Calculated properties

- TiMo7 (space group #10), strained +1.8% in shear between [100] and [010]: PET-OMAD-S (machine-learned potential) strain-induced change in total energy 1.503 meV per atom, shear component of the stress tensor 1.765 GPa
- In4P3Cl3 (space group #8): DFT (PBE) electronic density of states near the Fermi level (within about 0.2 eV) 0.152 states/eV per atom
- rhenium hexachloride (space group #148), P = 2 GPa: r²SCAN+rVV10 net magnetization 0.14 μB/atom
- GaAl3O6 (space group #8): GLLB-SC conduction-band effective mass 0.41 mₑ
- Na2BiSbTe4 (space group #12): DFT (PBEsol) (remark: doubtful) hole effective mass (harmonic mean over directions) 0.477 mₑ
- CsCl-type FeTi: DFT (PBEsol) ⟨vF⟩ 4.230 10⁵ m/s
- YScInN3 (space group P3m1): DFT (LDA) (remark: doubtful) hole effective mass (harmonic mean over directions) 0.411 mₑ
- Sr4RhTaO8 (space group #12): DFT (r2SCAN) atomic volume 14.2 Å³/atom
- TiTaTe4 (space group #164): PBE+D3(BJ) electronic density of states near the Fermi level (within about 0.2 eV) 0.593 states/eV per atom
- FeCo2Ni (space group #123): PET-OMat-S (machine-learned potential) B0 174 GPa
- TiMo (space group #65): PET-MAD-S 1.6 (machine-learned potential) (remark: without LO-TO splitting) highest Γ-point phonon frequency 236 cm^-1
- PbFe2HfO6 (space group #146): DFT (PBE) calculated density 8.031 g/cm3, ⟨dNN⟩ 2.023 Å, a-axis length 5.441 Å, cell length c 14.36 Å, mean Hf-site bond distance (CN = 6) 2.109 Å
- Cs2PbGeBr6 (space group P4/mmm): PET-OMat-S (machine-learned potential) heat of formation -1.33 eV per atom
- HfSSe (space group #164): rev-vdW-DF2 min. optical phonon freq. at Γ (imag. as negative) 21.99 cm^-1
- LiFeNbO4 (space group #74): optB88-vdW (remark: doubtful: the run may have ended in a false, metastable or unconverged electronic or spin state) electronic density of states near the Fermi level (within about 0.4 eV) 0.640 states/eV per atom, spin polarisation near the Fermi level 2.25 %, highest spin moment of any atom 1.600 μB
- Ta3SbN4O4 (space group #8): WC conduction-band effective mass 1.56 mₑ
- MnCoNi2 (space group #47), uniaxial strain ε = -3% along [001]: DFT (PBE) longest Co–X distance (X = first-shell neighbor) 2.504 Å, mean strain normal to the load axis 0.704 %
- 3R-MoSSe: optB88-vdW min. optical phonon freq. at Γ (imag. as negative) 197.7 cm^-1
- La3AlGe (space group #221): DFT (PBE) isotropic Poisson ratio (VRH) 0.279, polycrystalline longitudinal elastic wave velocity vl 3.777 km/s, shear sound speed (polycrystalline) 2.091 km/s, ΘD (elastic) 207.2 K
- SrCaZr2O6 (space group P4/mmm): DFT (r2SCAN) computed band-gap energy 3.84 eV
- SnGe3Si2N8 (space group #6): MACE-MPA-0 (machine-learned potential) B0 167 GPa
- ferroelectric lithium tantalate (space group #161), (11-20) in-plane biaxial strain of -1.2%: HSE06@PBE computed lowest direct bandgap 5.818 eV; vs experimental value: unstrained LiTaO3 (R3c): smallest direct gap = 4.9 eV (298 K)
- MgHgS2 (space group #160): PET-MAD-S 1.6 (machine-learned potential) min. optical phonon freq. at Γ (imag. as negative) 47.25 cm^-1
- SnGe2Se2Te (space group P3m1): DFT (LDA) atomic volume 24.4 Å³/atom